DFT results

Task: estimate the DFT-PBE result for the chromium titanium nitride CrTiN2 (space group P4/mmm) (-1% [001] uniaxial strain).
Answer: average strain perpendicular to the loading direction 0.151 %

Task: estimate the DFT (LDA) result for ordered Si0.5Ge0.5 (space group P3m1) (-0.5% [1-100] uniaxial strain).
Answer: average strain perpendicular to the loading direction 0.098 %

Task: estimate the PBE+D3(BJ) result for ordered W0.75Mo0.25S1.75Se0.25 (space group P3m1) (-1% [1-100] uniaxial strain).
Answer: average strain perpendicular to the loading direction 0.173 %

Task: estimate the PBE+D3(BJ) result for the zirconium rhenium selenide ZrReSe4 (space group P-6m2) (+0.8% [11-20] uniaxial strain).
Answer: average strain perpendicular to the loading direction -0.359 %

Q: What does DFT-PBEsol give for MoB (space group I41/amd) (+2% uniaxial strain along [110])?
A: The average strain perpendicular to the loading direction is -0.402 %.

Q: What does DFT-PBEsol give for the Ru-Co compound RuCo (space group P3m1) (-0.8% [0001] uniaxial strain)?
A: The average strain perpendicular to the loading direction is 0.190 %.

Q: What does DFT-PBE give for α-moly disilicide (-1.2% [001] uniaxial strain)?
A: The average strain perpendicular to the loading direction is 0.215 %.

Task: estimate the DFT-PBE result for the gallium lutetium aluminum oxide Ga2LuAlO6 (space group R3) (+2% [0001] uniaxial strain).
Answer: average strain perpendicular to the loading direction -0.377 %

Q: What does DFT (LDA) give for MgCdTe2 (space group P3m1) (-1.5% uniaxial strain along [11-20])?
A: The average strain perpendicular to the loading direction is 0.517 %.

Q: What does rev-vdW-DF2 give for Ge2 Sc2 Te5 (space group P-3m1) (-1.2% [0001] uniaxial strain)?
A: The average strain perpendicular to the loading direction is 0.249 %.

Q: What does DFT-PBE give for the strontium magnesium platinum oxide Sr3MgPtO6 (space group R-3c) (-1.6% [1-100] uniaxial strain)?
A: The average strain perpendicular to the loading direction is 0.421 %.

Q: What does DFT-PBEsol give for Sr4As2O (space group I4/mmm) (+3% uniaxial strain along [110])?
A: The average strain perpendicular to the loading direction is -0.699 %.

Task: estimate the DFT-PBEsol result for Mg3Zn2O5 (space group R-3m) (+1.5% uniaxial strain along [0001]).
Answer: average strain perpendicular to the loading direction -0.314 %

Q: What does DFT-PBEsol give for CuPt-ordered InP0.5As0.5 (space group R3m) (-0.5% [0001] uniaxial strain)?
A: The average strain perpendicular to the loading direction is 0.113 %.

Q: What does DFT-PBEsol give for ordered Si0.125Ge0.875 (space group P3m1) (-4.5% [0001] uniaxial strain)?
A: The average strain perpendicular to the loading direction is 0.932 %.

Task: estimate the DFT (LDA) result for the hafnium titanium niobium nitride Hf2TiNb3N6 (space group P3m1) (+3% [11-20] uniaxial strain).
Answer: average strain perpendicular to the loading direction -0.927 %

Task: estimate the DFT-PBE result for ZrMoN2 (space group P-6m2) (+0.5% uniaxial strain along [1-100]).
Answer: average strain perpendicular to the loading direction -0.159 %

Q: What does DFT-PBEsol give for the copper indium tin phosphide CuInSn2P4 (space group I-4) (+1.2% [001] uniaxial strain)?
A: The average strain perpendicular to the loading direction is -0.423 %.

Q: What does PBE+D3(BJ) give for 1T-stannic selenide (space group P-3m1) (-2% [1-100] uniaxial strain)?
A: The average strain perpendicular to the loading direction is 0.647 %.

Task: estimate the DFT-PBE result for As1 Cu1 H2 O4 (space group Pna21) (-1.5% [010] uniaxial strain).
Answer: average strain perpendicular to the loading direction 0.449 %

Task: estimate the DFT-PBE result for the lanthanum titanium aluminum oxide La3TiAl2O9 (space group P4/mmm) (+2% [110] uniaxial strain).
Answer: average strain perpendicular to the loading direction -0.534 %

Task: estimate the PBE+D3(BJ) result for ordered TlGaSe1.5Te0.5 (space group P3m1) (+2.4% [11-20] uniaxial strain).
Answer: average strain perpendicular to the loading direction -0.728 %

Q: What does DFT-PBE give for ordered Mg0.75Zn0.25O (space group R-3m) (+1% [0001] uniaxial strain) (remark: doubtful)?
A: The average strain perpendicular to the loading direction is -0.173 %.

Task: estimate the DFT-PBEsol result for hexagonal lanthanum sesquioxide (+3% [11-20] uniaxial strain).
Answer: average strain perpendicular to the loading direction -1.152 %

Task: estimate the DFT-PBE result for ordered CuCoAs0.5Sb0.5 (space group P4mm) (+1.5% [110] uniaxial strain).
Answer: average strain perpendicular to the loading direction -0.413 %

Q: What does DFT-PBE give for Ti4VCN4 (space group R3m) (-0.5% uniaxial strain along [0001])?
A: The average strain perpendicular to the loading direction is 0.124 %.

Task: estimate the DFT-PBEsol result for the Ru-Ir compound Ru4Ir3 (space group P3m1) (-0.75% [11-20] uniaxial strain).
Answer: average strain perpendicular to the loading direction 0.182 %

Task: estimate the DFT-PBEsol result for ordered Hf0.25Zr0.75O2 (space group I-42m) (-2% [110] uniaxial strain).
Answer: average strain perpendicular to the loading direction 0.707 %

Q: What does DFT-PBEsol give for the aluminum bismuth iron oxide AlBiFe2O6 (space group R3) (-0.75% [0001] uniaxial strain)?
A: The average strain perpendicular to the loading direction is 0.194 %.

Task: estimate the DFT-PBEsol result for ordered InGa0.5Al0.5Se3 (space group R3) (+1.5% [0001] uniaxial strain).
Answer: average strain perpendicular to the loading direction -0.367 %

Task: estimate the DFT-PBE result for the titanium vanadium oxide Ti3VO8 (space group P-4m2) (-1.5% [001] uniaxial strain).
Answer: average strain perpendicular to the loading direction 0.422 %

Task: estimate the DFT-PBE result for the Au-Cu-Sn compound AuCuSn2 (space group P-3m1) (-4.5% [1-100] uniaxial strain).
Answer: average strain perpendicular to the loading direction 1.760 %